* Pb₄SeS₃ (space group Cmmm): DFT-PBEsol formation enthalpy -0.5 eV per atom